First-principles data

* InGa₃Se₄, 2D sheet: vdW-DF3-opt2 (remark: doubtful) E_vac − E_CBM 4.49 eV
* FrAuI2Cl (I4/mmm), (100) surface, 8.1 Å film: HISS E_vac − E_CBM 4.59 eV
* InGa₃Se₃S, neutral S vacancy in a sheet, 48 atoms per supercell: optB88-vdW E_vac − E_CBM 4.65 eV
* CdSnHg2Se4 (Pmn21), (010) surface, 15.0 Å film: PBEsol E_vac − E_CBM 3.86 eV